Calculated properties

formula; symmetry; case; theory; density of electronic states g(E) within roughly 0.2 eV on either side of the Fermi level [states/eV per atom]; largest on-site spin moment [Bohr magnetons]; strain energy E_s [meV per atom]; σ (uniaxial, tension positive) [GPa]
ZrCoNiSi2; I-4m2; +1% uniaxial strain along [001]; AM05; 0.780; 0.000; 0.728; 1.898